| compound | system | functional | remark | core-level Hf 4f7/2 binding-energy shift (relative to Hf bonded to 4 I in gaseous HfI4) [eV] | initial-state part of the Hf 4f7/2 shift (relative to Hf bonded to 4 I in gaseous HfI4) [eV] | final-state (screening) part of the Hf 4f7/2 shift (relative to Hf bonded to 4 I in gaseous HfI4) [eV] |
|---|---|---|---|---|---|---|
| hydroxylated monoclinic HfO₂(1̄11) surface (2.3 terminal OH/nm², 2.3 bridging OH/nm²) | Hf atom (bonded to 4 I, and to O of the surface) of intact adsorbed HfI4, areal coverage of 0.76 per square nanometer | r2SCAN ΔSCF on r2SCAN+rVV10 geometries | not checked against measurements; at best metastable, as a reacted form is lower; a bond of the surface opens; less sure for a transition metal in a compound | -1.18 | -0.36 | -0.82 |